Simulation summary

When the (10-10) surface of wurtzite CdSe (P63mc) (14.9 Å film) is calculated with DFT (PBE), the E_vac − E_CBM is 4.55 eV. Measurements on CdSe (hexagonal, P63mc) find an electron affinity of 4.95 eV. When a (110) film of GaN (about 10 Å thick, with Sc for the outermost Ga) is calculated with r2SCAN+D3(BJ), the E_vac − E_CBM is 1.80 eV.